Simulation summary

SiH2Cl2 adsorbed on GaN(0001), with H on three in four of the top Ga atoms, coverage 0.95 per nm², intact; RPBE-D3//r2SCAN+rVV10 (remark: not checked against measurements; the slab has an unscreened polarization field; at best metastable, as a reacted form is lower in r2SCAN+rVV10; a bond of the surface opens); ΔE$_{ads}$ (negative means binding) -0.58 eV
SiH$_2$I$_2$* on Ni/Si-terminated NiSi(111) bearing 1.9 pre-adsorbed N,N′-dimethylacetamidinate (Me-amd) ligands per nm², 1.54 nm² cell, Me-amd: N,N'-dimethylacetamidinate; optB88-vdW//rev-vdW-DF2 (remark: the same calculation in rev-vdW-DF2 missed its lab check on clean surfaces; a pose with a barely broken bond is lower; an adsorbed state may be short-lived; it may split as it lands; the search may have missed a lower arrangement of the layer); binding energy to the surface (negative if bound) -0.82 eV
HI adsorbed on Al/Cu-terminated η2-CuAl(001) (axes b < c < a); r2SCAN+rVV10//rev-vdW-DF2 (remark: the same calculation in rev-vdW-DF2 missed its lab check; some starts fell apart, so it may be short-lived); binding energy to the surface (negative if bound) -0.38 eV
NO on CH$_2$CHCH$_2$-precovered Ir(111) (2.9 CH$_2$CHCH$_2$/nm²), 1.03 nm² surface supercell; rev-vdW-DF2 (remark: this method missed its lab check on clean surfaces); binding energy to the surface (negative if bound) -2.34 eV; ΔE$_{ads}$ relative to the clean surface (positive = weaker adsorption) -0.11 eV
NHNH adsorbed on Rh(100); optB88-vdW//rev-vdW-DF2 (remark: the same calculation in rev-vdW-DF2 missed its lab check); binding energy to the surface (negative if bound) -3.05 eV; reaction energy of formation from gaseous NH$_3$ and gaseous H$_2$ 0.13 eV
Si2H6 adsorbed on Si-terminated tetragonal MoSi2(112) precovered with 1.8 C6H6 per nm², 1.65 nm² cell; rev-vdW-DF2 (remark: this method missed its lab check on clean surfaces); binding energy to the surface (negative if bound) -0.51 eV
ethanethiol adsorbed on clean Ni(100), adsorbed as the whole molecule, 1.04 per square nanometre; r2SCAN+rVV10 (remark: this method missed its lab check; at best metastable, as a reacted form is lower in r2SCAN+rVV10); ΔE$_{ads}$ (negative means binding) -1.87 eV
NiCp2 adsorbed on Al-terminated Ni2Al3(10-11); RPBE//rev-vdW-DF2 (remark: the same calculation in rev-vdW-DF2 missed its lab check); binding energy to the surface (negative if bound) -0.85 eV; E$_{form}$ (ref. Ni(s), CH$_4$(g), H$_2$(g)) 13.11 eV
(CH3)2NNH2 adsorbed on Mo(110) precovered with 2.7 CH2CHCH2 per nm², 1.12 nm² cell; optB88-vdW//rev-vdW-DF2 (remark: the same calculation in rev-vdW-DF2 missed its lab check on clean surfaces); binding energy to the surface (negative if bound) -1.09 eV; ΔE$_{ads}$ relative to the clean surface (positive = weaker adsorption) 0.72 eV
MoOBr adsorbed on Si-terminated Mo3Si(110) precovered with 8.9 O per nm², 1.35 nm² cell; r2SCAN+rVV10//rev-vdW-DF2 (remark: the same calculation in rev-vdW-DF2 missed its lab check on clean surfaces; the surface itself rearranges; the layer has a lower arrangement that the search missed); binding energy to the surface (negative if bound) -4.94 eV
RuOF$_4$ on NH-precovered Ru(0001) (7.9 NH/nm²), 1.02 nm² surface supercell; rev-vdW-DF2 (remark: this method missed its lab check on clean surfaces; the layer rearranges into a higher form than its reference, and a lower one may exist); binding energy to the surface (negative if bound) -4.30 eV; ΔE$_{ads}$ relative to the clean surface (positive = weaker adsorption) 0.31 eV
hexafluorobutadiene adsorbed on bare TiN(111), ending in Ti, coverage 1.08 per nm², intact; vdW-DF2 (remark: the same calculation in r2SCAN+rVV10 missed its lab check; at best metastable, as a reacted form is lower in r2SCAN+rVV10); ΔE$_{ads}$ (negative means binding) -0.43 eV
Ta(NMe2)5 adsorbed on chlorinated monoclinic HfO2(-111), with 2.3 terminal Cl and 6.9 bridging Cl per nm², adsorbed as the whole molecule, 0.76 per square nanometre; r2SCAN+rVV10 (remark: not checked against measurements); ΔE$_{ads}$ (negative means binding) -0.75 eV
CF2 adsorbed on bare GaP(110), coverage 0.80 per nm², intact; RPBE-D3//r2SCAN+rVV10 (remark: the same calculation in r2SCAN+rVV10 missed its lab check; a bond of the surface opens); ΔE$_{ads}$ (negative means binding) -1.03 eV
ZrCl$_4$ on α-quartz SiO$_2$(0001) with a surface F density of 9.7 nm⁻², adsorbed as the whole molecule, 0.70 per square nanometre; HSE06-D3//r2SCAN+rVV10 (remark: not checked against measurements); ΔE$_{ads}$ (negative means binding) -0.51 eV
AlCl3/IrAl(110) adsorption system (Al/Ir-terminated, 3.9 Al/nm² preadsorbed), 1.02 nm² surface supercell; rev-vdW-DF2 (remark: this method missed its lab check on clean surfaces; it may split as it lands); binding energy to the surface (negative if bound) -2.10 eV; ΔE$_{ads}$ relative to the clean surface (positive = weaker adsorption) -0.02 eV